{"formula": "H-terminated Si(110) (one H per top-layer Si atom)", "case": "O atom (in HO4Ru; bonded to Ru, and to Si of the surface; O-Ru 1.99 Å, O-surface Si 1.63 Å) of reacted RuO4 (split into HO3Ru (with H from the slab, on Si) and O (on Si)), surface coverage 0.80 nm⁻²", "xc": "r2SCAN+rVV10", "remark": "other products may be lower", "height above the adsorbate-free surface's top heavy atom [Å]": 1.6}
{"formula": "third transition structure of acid hydrolysis by H3O⁺ of the Si-N bond of Si(NHSiH3)2F-NHSiH3 (silicon nitride cluster model) in water", "case": "3 further explicit waters, etchant at 1 mol/L, associative path; at this point: H transfer", "xc": "B3LYP-D4/C-PCM", "Si-N distance (bond to the leaving group) [Å]": 1.990}
{"formula": "amorphous In-Zn mixed oxide with a molar In-to-Zn ratio of 5:1", "case": "O atom (bonded to 3 In; 3.04 Å from the defect) at an O vacancy (charge +2; the missing O was bonded to 4 In; nearest metals In at 2.2 Å, In at 2.2 Å, In at 2.4 Å, In at 2.4 Å and In at 3.0 Å)", "xc": "DFT (r2SCAN)", "remark": "not checked against measurements; a learned potential made the glass; without the cell's charged background, about 0.2 eV higher per unit of positive charge; with the core hole its sign may differ", "initial-state O 1s binding-energy shift (relative to its element's mean in the defect-free film) [eV]": 0.09, "initial-state O 1s binding-energy shift (relative to the same atom without the defect) [eV]": 0.05}
{"formula": "gas-phase abstraction Ru(cymene)(chd) + CH3 → Ru(cyclo[CH2CHCHCHCHCH])(cymene) + CH4", "case": "chd: 1,3-cyclohexadiene, cymene: p-cymene", "xc": "ωB97X-D3(BJ)", "C-H distance (reacting bond in the first reactant) [Å]": 1.11, "C-H Mayer bond order (reacting bond in the first reactant)": 0.93, "Hirshfeld charge on the Ru in the first reactant [e]": 0.32, "Hirshfeld charge on the C at the reaction site in the first reactant [e]": -0.08}